DFT results

r2SCAN run on Hf2Ga (space group No. 140), isolated Zr impurity (remark: it replaces Hf) finished: E_sol at the solubility limit = 0.03 eV, volume change = 1.2 Å³ per solute atom